Calculated properties

With r2SCAN on HSE06 geometries, we obtain for Rh on Si's site in 3C-SiC [F-43m] (3C polytype, charge -1, spin 1, about Cs symmetry, nucleus: C with 3 Si at 1.84 to 1.87 Å and 1 Rh at 2.02 Å, 2.02 Å from the atom with the most spin, the higher in isotropic coupling's size of 2 such) (remark: the ground state is unsure; in a test radical the isotropic part was over 25% off the all-electron value) a carbon-13 contact hyperfine coupling of 4.91 MHz and a ¹³C anisotropic hyperfine parameter b (A∥ = a + 2b) of 4.78 MHz. With PBEsol on HSE06 geometries, we obtain for the Sn–vacancy pair in cubic diamond (C) (charge 0, spin 1, about D3d symmetry, nucleus: C with 4 C at 1.51 to 1.55 Å, 1.51 Å from the atom with the most spin, mean of 6 alike) a carbon-13 contact hyperfine coupling of -3.48 MHz, a ¹³C anisotropic hyperfine parameter b (A∥ = a + 2b) of 0.47 MHz and a spin density integrated over the atom's Voronoi cell of 0.002 electrons.